formula	space group	system	method	remark	result
Zn2InNS2	Imm2	-	r2SCAN+rVV10	-	volume 17.9 Å³ per atom
Pb5Ti5O14	P1	(101)-oriented surface	r2SCAN+U	-	surface energy 0.78 J/m²
Sc2HfN3	P-3m1	-	Ziman's formula (on r2SCAN's electron-phonon coupling, with PBEsol's spin-orbit correction)	-	rise of the phonon-limited resistivity with temperature at 300 K in r2SCAN, with any correction for spin-orbit coupling 0.493 % per K
MgMn2Se2S	P3m1	temperature: 300	r2SCAN	-	share of the heat-carrying phonons' scattering that is by four-phonon collisions at 300 K by the Boltzmann equation in r2SCAN 20.8 %; free path beyond which half of the heat is carried at 300 K by the Boltzmann equation in r2SCAN 67.6 nm
CaDy3Ni6P6O2	P4mm	-	r2SCAN	-	density 7.09 g/cm³; energy above competing phases 15 meV/atom; states at Fermi level 0.40 per eV per atom
Cr3O4	I41/amd	-	r2SCAN+U	the magnetic order is undecided	net moment 0.00 μB per atom
distorted perovskite SrHfS3	-	-	HSE06	-	calculated band gap 2.31 eV
Cs3Au7	Cmmm	-	r2SCAN+rVV10	-	density 10.46 g/cm³; energy above competing phases -35 meV/atom; cohesive energy 3.14 eV/atom; states at Fermi level 0.21 per eV per atom
Li2Ti3O6	Fddd	-	r2SCAN	-	volume 9.4 Å³ per atom
Ba6HfO8	Fm-3m	-	HSE06	-	calculated band gap 3.81 eV
Ba3MgTe2S3	P-62m	temperature: 600, bands: hse06, carriers: electrons, doping: 19	strained cells' levels (r2SCAN, without spin-orbit coupling)	-	electrons' deformation potential 3.4 eV
NaGeBO3	P63	-	HSE06, of the electrons alone, at long wavelengths	-	birefringence 0.142; refractive index 1.556
Sr5Ta4O15	P-3m1	-	r2SCAN+rVV10	-	volume 13.2 Å³ per atom
Sc11TiO16	I4/mmm	-	r2SCAN	-	least plasma energy over polarisations 2.14 eV; ratio of the second-greatest to the greatest of the three principal plasma energies 1; share of sunlight that a flat surface absorbs 45 %; transmittance of daylight through a film 10 nm thick 93 %; plasmonic quality −ε1/ε2 at 633 nm 2.09; reflectance at 633 nm 69 %
GaGeAs2	P-3m1	-	r2SCAN+rVV10	-	shear modulus 30 GPa; Young's modulus 75 GPa
Fe2TiSi	Fm-3m	temperature: 600, doping: 21	scattering in proportion to the density of states in r2SCAN with spin-orbit coupling	-	Seebeck coefficient with 10²¹ electrons per cm³ at 600 K, with scattering in proportion to the density of states -211 μV/K; Seebeck coefficient with 10²¹ holes per cm³ at 600 K, with scattering in proportion to the density of states 16 μV/K